First-principles data

Si: the Si(001) surface with 1 B, 1 P, 1 Si and 1 H added, structure a87fff | PBEsol | energy relative to the initial configuration: -0.52 eV